Simulation summary

## hexagonal Au2 Ga2 Hf1 La1 in P-6m2
MACE-MPA-0 (machine-learned potential) results
shear modulus (Hill average): 42.86 GPa
Young's modulus (Hill average): 111.5 GPa
elastic constant C11: 180.0 GPa
elastic constant C12: 86.12 GPa
elastic constant C13: 55.53 GPa
elastic constant C33: 117.2 GPa

## tetragonal Co1 Ni2 Pt12 in I4/m
EAM (force field) results
shear modulus (Hill average): 74.55 GPa
Young's modulus (Hill average): 205.4 GPa
elastic constant C11: 362.6 GPa
elastic constant C12: 228.1 GPa
elastic constant C13: 246.7 GPa
elastic constant C33: 348.7 GPa

## tetragonal Mg1 Ni3 in P-4m2
PET-OMat-S (machine-learned potential) results
shear modulus (Hill average): 65.50 GPa
Young's modulus (Hill average): 169.4 GPa
elastic constant C11: 232.2 GPa
elastic constant C12: 76.44 GPa
elastic constant C13: 102.1 GPa
elastic constant C33: 202.6 GPa

## tetragonal Cd3 Pd6 Pt2 Zn1 in I4mm
PET-OMat-S (machine-learned potential) results
shear modulus (Hill average): 45.46 GPa
Young's modulus (Hill average): 123.0 GPa
highest zone-centre vibration of the computed cell: 190.7 cm⁻¹
Poisson's ratio (Hill average): 0.353
longitudinal speed of sound in a polycrystal: 4.058 km/s
transverse speed of sound in a polycrystal: 1.933 km/s

## monoclinic Co1 Ni1 Rh8 in P2/m
PET-OMat-S (machine-learned potential) results
shear modulus (Hill average): 131.8 GPa
Young's modulus (Hill average): 329.2 GPa
highest zone-centre vibration of the computed cell: 253.4 cm⁻¹
energy of mixing from Rh4Co and Rh4Ni in the R-3m structure: -0.151 meV/atom
Poisson's ratio (Hill average): 0.249
longitudinal speed of sound in a polycrystal: 5.841 km/s

## triclinic Al2 Rb2 S1 Se3 in P1
PBEsol results
shear modulus (Hill average): 7.93 GPa
Young's modulus (Hill average): 20.43 GPa
Poisson's ratio (Hill average): 0.288
longitudinal speed of sound in a polycrystal: 2.794 km/s
transverse speed of sound in a polycrystal: 1.525 km/s
elastic Debye temperature: 162.8 K

## monoclinic Co2 Fe3 Pt5 in P2/m
MACE-MPA-0 (machine-learned potential) results
shear modulus (Hill average): 96.17 GPa
Young's modulus (Hill average): 251.2 GPa
highest zone-centre vibration of the computed cell: 204.9 cm⁻¹
Poisson's ratio (Hill average): 0.306
longitudinal speed of sound in a polycrystal: 4.778 km/s
transverse speed of sound in a polycrystal: 2.526 km/s

## orthorhombic Cu1 La3 in Pnma
PET-OMat-S (machine-learned potential) results
shear modulus (Hill average): 10.53 GPa
Young's modulus (Hill average): 28.19 GPa
Poisson's ratio (Hill average): 0.338

## orthorhombic Cd1 Pb3 S1 Se1 Te2 in Fmmm
PET-OMAD-S (machine-learned potential) results
shear modulus (Hill average): 19.68 GPa
Young's modulus (Hill average): 50.22 GPa
highest zone-centre vibration of the computed cell: 231.1 cm⁻¹
Poisson's ratio (Hill average): 0.276
longitudinal speed of sound in a polycrystal: 2.895 km/s
transverse speed of sound in a polycrystal: 1.611 km/s

## monoclinic ordered HgS0.6Se0.4 in C2
PBEsol results
shear modulus (Hill average): 15.11 GPa
Young's modulus (Hill average): 41.61 GPa
Poisson's ratio (Hill average): 0.377

## orthorhombic Co1 Ge1 Sm1 in Pnma
MACE-MPA-0 (machine-learned potential) results
shear modulus (Hill average): 52.06 GPa
Young's modulus (Hill average): 132.7 GPa
Poisson's ratio (Hill average): 0.275
longitudinal speed of sound in a polycrystal: 4.419 km/s
transverse speed of sound in a polycrystal: 2.463 km/s
elastic Debye temperature: 310.5 K

## tetragonal Ag7 Cu3 in P4/mmm
MACE-MPA-0 (machine-learned potential) results
shear modulus (Hill average): 28.25 GPa
Young's modulus (Hill average): 76.72 GPa
elastic constant C11: 125.8 GPa
elastic constant C12: 59.25 GPa
elastic constant C13: 83.94 GPa
elastic constant C33: 103.7 GPa

## orthorhombic As1 La2 N2 Ni4 P1 in Amm2
MACE-MPA-0 (machine-learned potential) results
shear modulus (Hill average): 54.58 GPa
Young's modulus (Hill average): 142.0 GPa
highest zone-centre vibration of the computed cell: 434.4 cm⁻¹
energy of mixing from LaNi2AsN and LaNi2PN in the Cmcm structure: 1.755 meV/atom
Poisson's ratio (Hill average): 0.301
longitudinal speed of sound in a polycrystal: 5.020 km/s

## cubic Ge1 Li1 Pd1 Sc1 in F-43m
PET-OMat-S (machine-learned potential) results
shear modulus (Hill average): 45.84 GPa
Young's modulus (Hill average): 119.2 GPa
elastic constant C11: 127.5 GPa
elastic constant C12: 85.65 GPa
elastic constant C44: 76.93 GPa
Poisson's ratio (Hill average): 0.300

## rhombohedral Au1 La1 O1 in R-3m
MACE-MPA-0 (machine-learned potential) results
shear modulus (Hill average): 26.39 GPa
Young's modulus (Hill average): 71.53 GPa
elastic constant C11: 115.8 GPa
elastic constant C12: 66.95 GPa
elastic constant C13: 67.80 GPa
elastic constant C33: 104.6 GPa

## orthorhombic Al4 Fe1 La1 in Pmma
SevenNet-l3i5 (machine-learned potential) results
shear modulus (Hill average): 38.93 GPa
Young's modulus (Hill average): 101.5 GPa
Poisson's ratio (Hill average): 0.304
longitudinal speed of sound in a polycrystal: 5.472 km/s
transverse speed of sound in a polycrystal: 2.905 km/s
elastic Debye temperature: 367.7 K

## tetragonal Ag2 Au2 Sr1 in I4/mmm
SevenNet-l3i5 (machine-learned potential) results
shear modulus (Hill average): 17.03 GPa
Young's modulus (Hill average): 47.13 GPa
elastic constant C11: 73.85 GPa
elastic constant C12: 60.04 GPa
elastic constant C13: 59.43 GPa
elastic constant C33: 116.8 GPa

## Te2O3ClF in P1
SevenNet-0+D3(BJ) (machine-learned potential) results
shear modulus (Hill average): 10.81 GPa
Young's modulus (Hill average): 28.21 GPa
highest zone-centre vibration of the computed cell: 671.9 cm⁻¹
Poisson's ratio (Hill average): 0.304
longitudinal speed of sound in a polycrystal: 2.773 km/s
transverse speed of sound in a polycrystal: 1.471 km/s

## orthorhombic Au1 Ta2 W1 in Ama2
EAM (force field) results
shear modulus (Hill average): 71.94 GPa
Young's modulus (Hill average): 194.8 GPa
highest zone-centre vibration of the computed cell: 221.8 cm⁻¹
energy of mixing from W3Au and Ta3Au in the Pm-3n structure: -7.918 meV/atom
Poisson's ratio (Hill average): 0.354
longitudinal speed of sound in a polycrystal: 4.329 km/s

## monoclinic Ge4 La3 Pt2 in C2/m
PET-OMat-S (machine-learned potential) results
shear modulus (Hill average): 38.90 GPa
Young's modulus (Hill average): 100.7 GPa
Poisson's ratio (Hill average): 0.294

## monoclinic Al2 Ba1 Nb2 O10 Sr1 in C2
SevenNet-0 (machine-learned potential) results
shear modulus (Hill average): 48.37 GPa
Young's modulus (Hill average): 126.8 GPa
highest zone-centre vibration of the computed cell: 853.9 cm⁻¹
energy of mixing from SrAlNbO5 and BaAlNbO5 in the C2/c structure: -0.516 meV/atom
Poisson's ratio (Hill average): 0.310
longitudinal speed of sound in a polycrystal: 6.210 km/s

## LaFeAl2O6 in R3
PET-OMat-S (machine-learned potential) results
remark: not the ground state
shear modulus (Hill average): 99.33 GPa
Young's modulus (Hill average): 250.4 GPa
elastic constant C11: 342.2 GPa
elastic constant C12: 118.6 GPa
elastic constant C13: 86.98 GPa
elastic constant C33: 303.8 GPa

## monoclinic As1 Ba4 In4 P3 in Pm
SevenNet-0 (machine-learned potential) results
shear modulus (Hill average): 13.89 GPa
Young's modulus (Hill average): 36.51 GPa
highest zone-centre vibration of the computed cell: 207.4 cm⁻¹
energy of mixing from BaInP and BaInAs in the Pnma structure: 1.280 meV/atom
Poisson's ratio (Hill average): 0.314
longitudinal speed of sound in a polycrystal: 3.175 km/s

## tetragonal Al1 Cu2 Zr5 in I4/mmm
PET-MAD-S 1.6 (machine-learned potential) results
shear modulus (Hill average): 35.39 GPa
Young's modulus (Hill average): 95.42 GPa
elastic constant C11: 136.8 GPa
elastic constant C12: 78.84 GPa
elastic constant C13: 92.97 GPa
elastic constant C33: 141.7 GPa

## monoclinic Cd4 Hg1 S2 Se2 Te1 in Cm
Stillinger-Weber (force field) results
shear modulus (Hill average): 28.32 GPa
Young's modulus (Hill average): 72.31 GPa
highest zone-centre vibration of the computed cell: 358.0 cm⁻¹
energy of mixing from Cd4HgS2Se3 and Cd4HgS2Te3 in the Cm structure: 11.17 meV/atom
Poisson's ratio (Hill average): 0.277
longitudinal speed of sound in a polycrystal: 3.911 km/s

## V3MoRu12 in Imm2
PET-OMAD-S (machine-learned potential) results
shear modulus (Hill average): 127.5 GPa
Young's modulus (Hill average): 332.7 GPa
highest zone-centre vibration of the computed cell: 263.4 cm⁻¹
energy of mixing from VRu3 and MoRu3 in the P63/mmc structure: 2.057 meV/atom
Poisson's ratio (Hill average): 0.304
longitudinal speed of sound in a polycrystal: 6.311 km/s

## rhombohedral Cd1 Pb3 S2 Se2 in R-3m
PET-OMat-S (machine-learned potential) results
shear modulus (Hill average): 16.86 GPa
Young's modulus (Hill average): 45.64 GPa
elastic constant C11: 67.88 GPa
elastic constant C12: 44.74 GPa
elastic constant C13: 41.12 GPa
elastic constant C33: 79.23 GPa

## monoclinic S2 Sc3 Se2 in C2/m
PET-OMAD-S (machine-learned potential) results
shear modulus (Hill average): 42.41 GPa
Young's modulus (Hill average): 103.8 GPa
Poisson's ratio (Hill average): 0.224
longitudinal speed of sound in a polycrystal: 5.363 km/s
transverse speed of sound in a polycrystal: 3.198 km/s
elastic Debye temperature: 385.6 K

## orthorhombic Cu2 Hg1 S2 Si1 Te2 in Fmm2
PET-OMAD-S (machine-learned potential) results
shear modulus (Hill average): 20.20 GPa
Young's modulus (Hill average): 54.46 GPa
highest zone-centre vibration of the computed cell: 440.9 cm⁻¹
energy of mixing from Cu2HgSiTe4 and Cu2HgSiS4 in the I-42m structure: 42.56 meV/atom
Poisson's ratio (Hill average): 0.348
longitudinal speed of sound in a polycrystal: 3.770 km/s

## cubic Ba2 O6 Sn1 Zr1 in Fm-3m
CHGNet 0.3.0 (machine-learned potential) results
shear modulus (Hill average): 61.21 GPa
Young's modulus (Hill average): 158.2 GPa
Poisson's ratio (Hill average): 0.292
longitudinal speed of sound in a polycrystal: 5.699 km/s
transverse speed of sound in a polycrystal: 3.090 km/s
elastic Debye temperature: 415.9 K

## Ca4Pt4Si3Ge in R3
SevenNet-l3i5 (machine-learned potential) results
shear modulus (Hill average): 7.03 GPa
Young's modulus (Hill average): 20.47 GPa
highest zone-centre vibration of the computed cell: 416.6 cm⁻¹
energy of mixing from CaPtSi and CaPtGe in the P213 structure: -3.221 meV/atom
Poisson's ratio (Hill average): 0.456
longitudinal speed of sound in a polycrystal: 3.561 km/s

## MgCdHg4S6 in Cm
PET-MAD-S 1.6 (machine-learned potential) results
shear modulus (Hill average): 14.78 GPa
Young's modulus (Hill average): 40.74 GPa
highest zone-centre vibration of the computed cell: 332.0 cm⁻¹
energy of mixing from CdHg2S3 and MgHg2S3 in the Cmc21 structure: 0.666 meV/atom
Poisson's ratio (Hill average): 0.378
longitudinal speed of sound in a polycrystal: 3.499 km/s